| formula | space group | functional | remark | net moment [μB per atom] |
|---|---|---|---|---|
| Ba2CuO2I | I4/mmm | r²SCAN+rVV10 | - | 0.00 |
| TmRh6P4 | P-6 | r²SCAN | 4f moments left out | 0.00 |